DFT results

HSE06 on r2SCAN geometries run on amorphous InGaZnO4 with a low mass density of 5.24 g cm⁻³, O atom (bonded to 1 Ga and 2 Zn; 3.13 Å from the defect) at interstitial H (charge -1; as H on metal; nearest metals Zn at 1.6 Å, Zn at 1.8 Å, Zn at 3.3 Å, Ga at 3.4 Å and Ga at 3.7 Å) (remark: such values missed their lab check; a learned potential made the glass; usually not the lowest form at this charge) finished: NQCC C_Q for ¹⁷O = 4.90 MHz